DFT results

diffusive transport of hafnium in the bulk of ruthenium by PBEsol (remark: the same calculation in r2SCAN missed its lab check) => energy of substitutional Hf above the most favourable Hf configuration there 0.00 eV, ΔE(Hf_Ru–V_Ru) vs. the lowest-energy Hf configuration there 2.69 eV